DFT results

interstitial hydrogen near the SiO2/Si(110) heterointerface, 4.4 Å into the amorphous SiO2 from interface 1, bonded to 1 O at charge +1, bonded to 1 Si at charge -1 | TASK (remark: one site in one model; one charge is only metastable; its rebonding leaves an atom further out short of a bond; its depth differs with its charge; the same calculation in HSE06 missed its lab check) | +1/-1 CTL with respect to the VBM of Si -0.10 eV
interstitial O near the interface of Si4O5N2 on Si(001), 2.7 Å into the amorphous Si4O5N2 from interface 1, bonded to 1 N + 1 Si at charge 0, bonded to 2 Si at charge -2 | r2SCAN meta-GGA (remark: one site in one model; one charge is only metastable; not converged with the cell's size; the same calculation in HSE06 missed its lab check) | 0/-1 CTL with respect to the VBM of Si -0.09 eV
near-interfacial oxygen vacancy in the HfSiO4/Si(001) system, 7.1 Å into the amorphous HfSiO4 from interface 1, the upper (001) face of Si against HfSiO4, at a site bonded to 2 Hf + 1 Si | TASK (remark: one site in one model; one charge is only metastable; the same calculation in HSE06 missed its lab check) | +1/0 CTL with respect to the VBM of Si -0.04 eV
a Si vacancy near the interface of Hf0.5Zr0.5O2/SiO2 on Si(001), 7.2 Å into the Si from interface 1, the upper (001) face of Si against SiO2, at a site bonded to 4 Si | r2SCAN meta-GGA (remark: one site in one model; the defect moves or rebonds away from this site; the same calculation in HSE06 missed its lab check) | -1/-2 CTL with respect to the VBM of Si 0.57 eV
substitutional N on the Si site with added H near the Si3N4/Si(001) interface, 2.1 Å into the Si from interface 1 | HISS (remark: one site in one model; a metastable level in HSE06; includes a wider rearrangement of the stack; the same calculation in HSE06 missed its lab check) | +2/+1 CTL with respect to the VBM of Si 0.10 eV